Calculated properties

PET-OMAD-S (machine-learned potential) predicts that K2Mg2SbBi in #99 has a formation energy of -0.55 eV/atom.
r²SCAN predicts that C6H4BBrO2 in C2/c (-1.5% biaxial strain in the (001) plane) (remark: doubtful) has a hole mass (harmonic mean over directions) of 3.020 m_e.
PBEsol gives YLu2TaO7 in Cmcm (+2.25% biaxial strain in the (001) plane) a hole mass (harmonic mean over directions) of 1.579 m_e, an energy relative to the unstrained cell of 11.57 meV/atom and a mean in-plane stress, positive in tension of 6.632 GPa.
PET-OMat-S (machine-learned potential) predicts that Pt7Ni4 in #2 (biaxially strained by -1% in the (010) plane) has an energy relative to the unstrained cell of 2.713 meV/atom and a mean in-plane stress, positive in tension of -3.072 GPa.
mBJ gives Bi2Si2O7 in #227 an electron effective mass of 0.43 m_e.
HSE06 predicts that Fe3Zn in #225 has a magnetic moment of 2.06 μB/atom.
WC gives VCu in #123 a computed band gap of 0.00 eV.
PET-OMAD-S (machine-learned potential) gives La3BiSe2 in #164 (biaxially strained by +0.5% in the (0001) plane) an energy relative to the unstrained cell of 0.294 meV/atom and a mean in-plane stress, positive in tension of 0.272 GPa.
r²SCAN predicts that ordered Sr0.5Ca0.5Y2O4 in #38 (biaxially strained by -2.4% in the (001) plane) has a longest distance from Ca to its first shell of neighbours of 2.298 Å and a strain normal to the (001) plane of 1.659 %.
rev-vdW-DF2 predicts that Al2NP in R3m (+1.6% biaxial strain in the (10-10) plane, other dimensions held) has an energy relative to the unstrained cell of 6.697 meV/atom and a mean in-plane stress, positive in tension of 4.379 GPa.
rev-vdW-DF2 predicts that MoMnIrGe in #216 (remark: doubtful) has a computed band gap of 0.00 eV.
LDA predicts that Cd5MgSe4Te2 in #156 (ε_[11-20] = +0.8%, uniaxial) (remark: doubtful: the gap is so narrow that the bands may be crossed or inverted) has a computed smallest direct gap of 0.057 eV.